## SeTl [P6_3/mmc], under biaxial strain of +1% in the (0001) plane
rSCAN results
theoretical band gap E_g: 0.00 eV
lab value: unstrained SeTl (I4/mcm): band gap 0.74 eV (298 K)

## SrZrBi2 [R-3m]
DFT (PBEsol) results
atomic volume: 30.9 Å3/atom

## Ge2N4Si [P2_1/m], under biaxial strain of +1.5% in the (001) plane
DFT (PBE) results
maximum first-shell bond length around germanium: 1.880 angstrom
(001) out-of-plane strain: -1.100 %

## Al2As5Ga2In [I-4m2], under biaxial strain of +2% in the (001) plane
DFT (PBEsol) results
(001) out-of-plane strain: -2.049 %